{"formula": "Rh(CH3CH(CH2)CH3)Cl2(ad) + H(ad) → RhCl2(ad) + CH3CH(CH3)CH3(ad) (RhAl(110) slab, Al/Rh termination)", "xc": "rev-vdW-DF2", "Rh-C distance in the transition state (breaking bond) [Å]": 2.19, "C-H distance in the transition state (forming bond) [Å]": 1.75, "magnitude of the transition state's imaginary frequency (rigid slab) [cm-1]": 701, "net Bader charge on the adsorbate in the transition state [e]": -1.28, "zero-point correction to the forward barrier [eV]": -0.01}
{"formula": "reaction RhCp(CO)2* → Rh(CO)2* + (Cp)* on Rh(111) precovered with 5.1 O per nm²", "case": "1.57 nm² cell", "xc": "rev-vdW-DF2", "remark": "a lower path may have been missed; DFT didn't follow the whole path", "Rh-C distance in the transition state (breaking bond) [Å]": 2.29, "magnitude of the transition state's imaginary frequency (rigid slab) [cm-1]": 155, "net Bader charge on the adsorbate in the transition state [e]": 0.10, "zero-point correction to the forward barrier [eV]": -0.09}
{"formula": "the reaction RhCp(CO)* → Rh(CO)* + (Cp)* on Si-terminated MnP-type RhSi(011) (axes b < a < c)", "xc": "rev-vdW-DF2", "remark": "a much lower path may exist; DFT didn't follow the whole path", "Rh-C distance in the transition state (breaking bond) [Å]": 2.11, "magnitude of the transition state's imaginary frequency (rigid slab) [cm-1]": 188, "net Bader charge on the adsorbate in the transition state [e]": -1.24, "zero-point correction to the forward barrier [eV]": -0.08}